rhombohedral ScMgNiSb2 [No. 160]
functional: DFT-r2SCAN
calculated VBM–CBM gap: 0.0 eV

Y2Hf4O11 [P-1]
functional: DFT-PBE
calculated VBM–CBM gap: 4.2 eV

rhombohedral PON [No. 155]
functional: DFT-PBE
calculated VBM–CBM gap: 4.8 eV

LuWO4Cl [P-1]
functional: DFT-HSE06
calculated VBM–CBM gap: 4.8 eV

RbBa2Nb3O10 [Cmcm]
functional: DFT-r2SCAN
calculated VBM–CBM gap: 1.9 eV

cubic Cs2BiTaO6 [No. 225]
functional: r2SCAN+rVV10
calculated VBM–CBM gap: 0.2 eV

tetragonal RbHgF3 [No. 123]
functional: DFT-HSE06
calculated VBM–CBM gap: 3.6 eV

tetragonal Cs2PtCl2F4 [No. 139]
functional: DFT-HSE06
calculated VBM–CBM gap: 3.5 eV

orthorhombic LuSeF [No. 62]
functional: r2SCAN+rVV10
calculated VBM–CBM gap: 3.3 eV

cubic K2PbCl6 [No. 225]
functional: DFT-HSE06
calculated VBM–CBM gap: 2.2 eV

KRhSnBr6 [R3]
functional: DFT-HSE06
calculated VBM–CBM gap: 2.5 eV

Ra2AuBi [Fm-3m]
functional: DFT-HSE06
calculated VBM–CBM gap: 0.9 eV

orthorhombic SrMgTiO4 [No. 39]
functional: DFT-r2SCAN
calculated VBM–CBM gap: 2.9 eV

trigonal Na3Al7P8 [No. 156]
functional: r2SCAN+rVV10
calculated VBM–CBM gap: 1.6 eV

C3N2S6 [P1]
functional: DFT-HSE06
calculated VBM–CBM gap: 1.4 eV

Ho2CdS4 spinel
functional: GW (G₀W₀@r2SCAN)
remark: 4f levels left out
calculated VBM–CBM gap: 2.7 eV